Simulation summary

| Formula | Symmetry | Functional | Remark | Result |
|---|---|---|---|---|
| CeHf₇O₁₆ | No. 1 | r²SCAN | signs depend on the cell's orientation | linear EO (Pockels) coefficient r32 -5.07 pm/V; linear EO (Pockels) coefficient r31 -4.24 pm/V; linear EO (Pockels) coefficient r61 3.48 pm/V; linear EO (Pockels) coefficient r12 3.13 pm/V; linear EO (Pockels) coefficient r62 2.58 pm/V; linear EO (Pockels) coefficient r43 -1.43 pm/V |
| ZnIn₂SnO₆ | No. 146 | r²SCAN | signs depend on the cell's orientation | linear EO (Pockels) coefficient r13 -2.01 pm/V; linear EO (Pockels) coefficient r33 -1.86 pm/V; linear EO (Pockels) coefficient r11 -0.60 pm/V; linear EO (Pockels) coefficient r51 -0.40 pm/V; linear EO (Pockels) coefficient r22 -0.19 pm/V; linear EO (Pockels) coefficient r41 0.14 pm/V |
| CaGeTe₂ | No. 6 | r2SCAN and r2SCAN+rVV10 | signs depend on the cell's orientation | linear EO (Pockels) coefficient r62 -51.7 pm/V; linear EO (Pockels) coefficient r33 22.5 pm/V; linear EO (Pockels) coefficient r11 -14.6 pm/V; linear EO (Pockels) coefficient r21 -10.8 pm/V; linear EO (Pockels) coefficient r31 4.64 pm/V; linear EO (Pockels) coefficient r13 -3.46 pm/V |
| CaPdSeO₆ | No. 149 | r²SCAN | signs depend on the cell's orientation | linear EO (Pockels) coefficient r22 -1.86 pm/V; linear EO (Pockels) coefficient r41 -0.13 pm/V |
| CdSiAsP | No. 24 | r²SCAN | signs depend on the cell's orientation | linear EO (Pockels) coefficient r63 3.61 pm/V; linear EO (Pockels) coefficient r41 3.57 pm/V; linear EO (Pockels) coefficient r52 3.45 pm/V |
| Zn2Sn2AsP3 | C2 | r²SCAN | signs depend on the cell's orientation | linear EO (Pockels) coefficient r12 -2.16 pm/V; linear EO (Pockels) coefficient r61 -2.16 pm/V; linear EO (Pockels) coefficient r32 2.06 pm/V; linear EO (Pockels) coefficient r43 2.05 pm/V; linear EO (Pockels) coefficient r41 1.79 pm/V; linear EO (Pockels) coefficient r52 1.70 pm/V |
| CdC₇H₂O₆·3H₂O | No. 1 | r²SCAN | signs depend on the cell's orientation | linear EO (Pockels) coefficient r43 0.73 pm/V; linear EO (Pockels) coefficient r21 0.55 pm/V; linear EO (Pockels) coefficient r61 -0.40 pm/V; linear EO (Pockels) coefficient r62 -0.40 pm/V; linear EO (Pockels) coefficient r11 0.31 pm/V; linear EO (Pockels) coefficient r41 0.30 pm/V |
| Ga₂Se₂S | No. 9 | r²SCAN | signs depend on the cell's orientation | linear EO (Pockels) coefficient r23 -0.81 pm/V; linear EO (Pockels) coefficient r62 0.23 pm/V; linear EO (Pockels) coefficient r21 -0.16 pm/V; linear EO (Pockels) coefficient r31 -0.03 pm/V |